ordered Mg0.5Zn0.5O (Pna21) | DFT-LDA | energy per atom referenced to the Pm atomic arrangement -0.735 meV/atom